Crystal & Symmetry & Case & Method & Result \\
\hline
rhombohedral InScAl$_3$N$_5$ & R3m & +2.4% uniaxial strain along [0001], other dimensions held & GGA-PBEsol & energy relative to the unstrained structure 7.589 meV per atom; uniaxial stress (tension positive) 8.213 GPa \\
cubic Sr$_2$AlNbO$_6$ & Fm-3m & +2% biaxial strain in the (001) plane & r²SCAN & energy relative to the unstrained structure 9.330 meV per atom; mean biaxial stress (tension positive) 6.346 GPa \\
BaMgB2O5 & C2 & -1% biaxial strain in the (100) plane & r2SCAN+D3(BJ) & energy relative to the unstrained structure 0.935 meV per atom; mean biaxial stress (tension positive) -1.176 GPa \\
2H-ScCuO$_2$ & P6$_3$/mmc & +2.25% shear strain between [0001] and [11-20] & PET-OMAD-S (machine-learned potential) & energy relative to the unstrained structure 0.187 meV per atom; shear stress 0.323 GPa \\